crystal  symmetry  functional  density of states within about 0.2 eV of the Fermi energy [states/eV per atom]
MgRhZn  P-62m  BLYP  0.358